| compound | symmetry | method | remark | result |
|---|---|---|---|---|
| Al2ZrO5 | Cmcm | MACE-MPA-0 (machine-learned potential) | - | Hill-averaged shear modulus G_H 72.39 GPa; Hill-averaged Young's modulus 187.6 GPa; VRH Poisson's ratio 0.296; speed of sound (longitudinal, polycrystalline) 7.856 km s⁻¹; S-wave velocity of the polycrystalline material 4.231 km s⁻¹; θ_D^el 622.0 K |
| In2Al3N3P2 | R3m | PET-OMAD-S (machine-learned potential) | - | Hill-averaged shear modulus G_H 39.70 GPa; Hill-averaged Young's modulus 106.4 GPa; elastic modulus C11 158.2 GPa; elastic modulus C12 77.32 GPa; elastic modulus C13 73.94 GPa; elastic modulus C33 248.3 GPa |
| PbLu2O4 | Cmcm | MACE-MPA-0 (machine-learned potential) | doubtful: the cell is unstable against strain in DFT | Hill-averaged shear modulus G_H 42.13 GPa; Hill-averaged Young's modulus 112.1 GPa; VRH Poisson's ratio 0.331; speed of sound (longitudinal, polycrystalline) 4.077 km s⁻¹; S-wave velocity of the polycrystalline material 2.050 km s⁻¹; θ_D^el 279.4 K |
| MgCuAl | I4mm | HSE12s | - | Hill-averaged shear modulus G_H 27.35 GPa; Hill-averaged Young's modulus 72.71 GPa; elastic modulus C11 94.84 GPa; elastic modulus C12 57.45 GPa; elastic modulus C13 63.37 GPa; elastic modulus C33 81.19 GPa |